Calculated properties

Task: estimate the r2SCAN result for a dilute Bi solute in perovskite SrIrO3 (Pnma) (remark: it replaces Sr).
Answer: solution energy referenced to the solute chemical potential at saturation 0.62 eV and volume change 0.8 Å³ per solute atom

Q: What does r2SCAN give for a dilute Al solute in TbAgPb (P63mc) (remark: it replaces Pb)?
A: The solution energy referenced to the solute chemical potential at saturation is -0.11 eV and the volume change is -8.7 Å³ per solute atom.

Task: estimate the r2SCAN result for a dilute Mn dopant in L12 Ni$_{3}$Pt (remark: it replaces Ni).
Answer: solution energy referenced to the solute chemical potential at saturation 0.23 eV, volume change 3.1 Å³ per solute atom and solute magnetic moment 3.7 μB

Q: What does r2SCAN give for a dilute Ga dopant in Ba$_{4}$Si$_{23}$ (Pm-3n, no. 223) (remark: it replaces Si)?
A: The solution energy referenced to the solute chemical potential at saturation is -0.55 eV and the volume change is 4.0 Å³ per solute atom.

Task: estimate the r2SCAN result for a dilute Zn dopant in full-Heusler Co$_{2}$MnSi (remark: it replaces Mn).
Answer: solution energy referenced to the solute chemical potential at saturation 0.41 eV and volume change -0.7 Å³ per solute atom

Task: estimate the r2SCAN result for a dilute Cu dopant in Nb$_{4}$AlC$_{3}$ MAX phase (remark: it replaces Al).
Answer: solution energy referenced to the solute chemical potential at saturation 0.80 eV and volume change -1.8 Å³ per solute atom

Q: What does r2SCAN give for a dilute Cr dopant in Pt$_{2}$Sn$_{3}$ (P6$_{3}$/mmc, no. 194) (remark: it replaces Sn)?
A: The solution energy referenced to the solute chemical potential at saturation is 0.57 eV, the volume change is -6.3 Å³ per solute atom and the solute magnetic moment is 3.7 μB.

Task: estimate the r2SCAN result for a dilute Mo solute in fluorite-type PtSn2 (Fm-3m) (remark: it replaces Pt).
Answer: solution energy referenced to the solute chemical potential at saturation 0.87 eV, volume change -5.0 Å³ per solute atom and vacancy–solute binding energy at the most strongly binding neighbor site -0.56 eV

Q: What does r2SCAN give for a dilute S dopant in Nb$_{2}$B$_{3}$ (Cmcm, no. 63) (remark: it replaces Nb)?
A: The solution energy referenced to the solute chemical potential at saturation is 3.99 eV and the volume change is 1.6 Å³ per solute atom.

Q: What does r2SCAN give for a dilute Mn dopant in L10 CoPt (P4/mmm, no. 123) (remark: it replaces Co)?
A: The solution energy referenced to the solute chemical potential at saturation is 0.35 eV, the volume change is 3.4 Å³ per solute atom and the solute magnetic moment is 3.9 μB.

Task: estimate the r2SCAN result for a dilute In dopant in SrCo$_{2}$Al$_{9}$ (P6/mmm, no. 191) (remark: it replaces Al).
Answer: solution energy referenced to the solute chemical potential at saturation 0.36 eV and volume change 4.9 Å³ per solute atom

Task: estimate the r2SCAN result for a dilute Fe solute in Ti3Se4 (C2/m) (remark: it replaces Ti).
Answer: solution energy referenced to the solute chemical potential at saturation 0.54 eV, volume change -2.0 Å³ per solute atom and solute magnetic moment 3.2 μB

Q: What does r2SCAN give for a dilute Si dopant in Zr$_{4}$BN$_{3}$ (Pm-3m, no. 221) (remark: it replaces N)?
A: The solution energy referenced to the solute chemical potential at saturation is 3.41 eV and the volume change is 15.1 Å³ per solute atom.

Q: What does r2SCAN give for a dilute Mn dopant in PrPdZn (P-62m, no. 189) (remark: it replaces Zn; 4f moments left out)?
A: The solution energy referenced to the solute chemical potential at saturation is 0.16 eV, the volume change is 3.0 Å³ per solute atom and the solute magnetic moment is 4.2 μB.

Task: estimate the r2SCAN result for a dilute P dopant in L12 ScAl$_{3}$ (remark: it replaces Al).
Answer: solution energy referenced to the solute chemical potential at saturation 1.87 eV and volume change -3.0 Å³ per solute atom

Q: What does r2SCAN give for a dilute Ge dopant in Mo$_{2}$Ga$_{2}$C (P6$_{3}$/mmc, no. 194) (remark: it replaces Ga)?
A: The solution energy referenced to the solute chemical potential at saturation is 0.01 eV and the volume change is -3.2 Å³ per solute atom.